We ran r2SCAN+U on NpInPb₂Br₈ in P2/m, #10 and found that its distance between the nearest neptunium and bromine atoms is 2.90 Å, its distance between the nearest lead and bromine atoms is 2.96 Å and its distance between the nearest indium and bromine atoms is 3.22 Å. When Ti3V3Pt2 in R32 is calculated with r²SCAN, the maximum local spin magnetic moment μ_spin within a sphere is 0.84 Bohr magnetons.